When the gadolinium yttrium oxide GdY3O6 (C2) is calculated with r²SCAN, the square root of the per-axis mean-square displacement (MSD) of Gd at 0 K is 0.030 Å, the square root of the per-axis mean-square displacement (MSD) of Y at 0 K is 0.034 Å and the square root of the per-axis mean-square displacement (MSD) of O at 0 K is 0.055 Å. We ran r2SCAN+rVV10 on CsLaS2 (R-3m) (at 300 K) and found that its lattice thermal conductivity along the a axis within a single 100 nm grain is 2.7 W/(m·K), its phonon thermal conductivity in the b direction inside one 100 nm grain is 2.7 W/(m·K) and its phonon thermal conductivity in the c direction inside one 100 nm grain is 1.5 W/(m·K).